Calculated properties

| Formula | Symmetry | Functional | Result |
|---|---|---|---|
| Nb2VIr intermetallic | P42/mmc | DFT (r2SCAN) | interband ε2 (0.5 eV) 89; interband ε2 (0.75 eV) 84; interband ε2 (1 eV) 61; interband ε2 (1.25 eV) 52; interband ε2 (1.5 eV) 46; interband ε2 (2 eV) 37 |
| HfZrSi (hafnium zirconium silicide) | Ima2 | DFT (r2SCAN) | interband ε2 (3 eV) 16; interband ε2 (5 eV) 8.0 |
| Rh2ZrAl | P4/mmm | DFT (r2SCAN) | interband ε2 (3 eV) 13; interband ε2 (5 eV) 11 |
| HfZr4Rh intermetallic | C2/m | DFT (r2SCAN) | interband ε2 (3 eV) 16; interband ε2 (5 eV) 10 |
| La2Ag3Zn4In intermetallic | P-4m2 | DFT (r2SCAN) | interband ε2 (3 eV) 7.5; interband ε2 (5 eV) 6.4 |
| ordered Mg1.5Zn0.5Ga | Cmmm | DFT (r2SCAN) | interband ε2 (0.5 eV) 62; interband ε2 (0.75 eV) 30; interband ε2 (1 eV) 22; interband ε2 (1.25 eV) 31; interband ε2 (1.5 eV) 20; interband ε2 (2 eV) 15 |
| Hf2AgAu | P4mm | DFT (r2SCAN) | interband ε2 (3 eV) 19; interband ε2 (5 eV) 6.9 |
| Sr2Mg4Zn3Ga | P-4m2 | DFT (r2SCAN) | interband ε2 (0.5 eV) 84; interband ε2 (0.75 eV) 47; interband ε2 (1 eV) 39; interband ε2 (1.25 eV) 25; interband ε2 (1.5 eV) 17; interband ε2 (2 eV) 9.2 |
| TiMn4Al3 intermetallic | P4/mmm | DFT (r2SCAN) | interband ε2 (3 eV) 13; interband ε2 (5 eV) 7.2 |
| Mg4NiAg2 | R-3m | DFT (r2SCAN) | interband ε2 (0.5 eV) 57; interband ε2 (0.75 eV) 38; interband ε2 (1 eV) 48; interband ε2 (1.25 eV) 36; interband ε2 (1.5 eV) 24; interband ε2 (2 eV) 14 |
| VRu2Ir6 | C2/m | DFT (r2SCAN) | interband ε2 (0.5 eV) 233; interband ε2 (0.75 eV) 115; interband ε2 (1 eV) 77; interband ε2 (1.25 eV) 61; interband ε2 (1.5 eV) 55; interband ε2 (2 eV) 43 |
| HfTi4In intermetallic | Cmmm | DFT (r2SCAN) | interband ε2 (3 eV) 15; interband ε2 (5 eV) 6.7 |
| HfPdPtGa | F-43m | DFT (r2SCAN) | interband ε2 (3 eV) 10; interband ε2 (5 eV) 11 |
| BaMo6Te3S3 | P-6 | r2SCAN+rVV10 | interband ε2 (0.5 eV) 0.47; interband ε2 (0.75 eV) 0.07; interband ε2 (1 eV) 0.03; interband ε2 (1.25 eV) 1.4; interband ε2 (1.5 eV) 6.6; interband ε2 (2 eV) 8.4 |
| ZrNiCuGa | F-43m | DFT (r2SCAN) | interband ε2 (0.5 eV) 2.1; interband ε2 (0.75 eV) 43; interband ε2 (1 eV) 40; interband ε2 (1.25 eV) 28; interband ε2 (1.5 eV) 22; interband ε2 (2 eV) 15 |
| Mg5Zr intermetallic | P-1 | DFT (r2SCAN) | interband ε2 (0.5 eV) 80; interband ε2 (0.75 eV) 63; interband ε2 (1 eV) 46; interband ε2 (1.25 eV) 38; interband ε2 (1.5 eV) 27; interband ε2 (2 eV) 22 |
| Ni2CuZn intermetallic | P4/mmm | DFT (r2SCAN) | interband ε2 (3 eV) 9.5; interband ε2 (5 eV) 11 |
| LaMgMnSi2 | I-4m2 | DFT (r2SCAN) | interband ε2 (0.5 eV) 37; interband ε2 (0.75 eV) 29; interband ε2 (1 eV) 26; interband ε2 (1.25 eV) 19; interband ε2 (1.5 eV) 18; interband ε2 (2 eV) 18 |
| W2SiP | P4mm | DFT (r2SCAN) | interband ε2 (0.5 eV) 56; interband ε2 (0.75 eV) 26; interband ε2 (1 eV) 16; interband ε2 (1.25 eV) 14; interband ε2 (1.5 eV) 13; interband ε2 (2 eV) 16 |
| Y6P3SeS2 | C2/m | DFT (r2SCAN) | interband ε2 (0.5 eV) 2.9; interband ε2 (0.75 eV) 4.3; interband ε2 (1 eV) 4.6; interband ε2 (1.25 eV) 2.1; interband ε2 (1.5 eV) 1.2; interband ε2 (2 eV) 0.70 |
| Ir2NiGa intermetallic | Fm-3m | DFT (r2SCAN) | interband ε2 (0.5 eV) 11; interband ε2 (0.75 eV) 9.0; interband ε2 (1 eV) 13; interband ε2 (1.25 eV) 26; interband ε2 (1.5 eV) 33; interband ε2 (2 eV) 30 |
| WFe2B4 (tungsten iron boride) | Immm | DFT (r2SCAN) | interband ε2 (0.5 eV) 57; interband ε2 (0.75 eV) 40; interband ε2 (1 eV) 36; interband ε2 (1.25 eV) 30; interband ε2 (1.5 eV) 26; interband ε2 (2 eV) 25 |
| Sr2Au4Zn3Al intermetallic | P-4m2 | DFT (r2SCAN) | interband ε2 (3 eV) 6.5; interband ε2 (5 eV) 4.8 |
| Sr2Au3SnGe4 (strontium gold tin germanide) | P-4m2 | DFT (r2SCAN) | interband ε2 (0.5 eV) 113; interband ε2 (0.75 eV) 62; interband ε2 (1 eV) 30; interband ε2 (1.25 eV) 22; interband ε2 (1.5 eV) 16; interband ε2 (2 eV) 19 |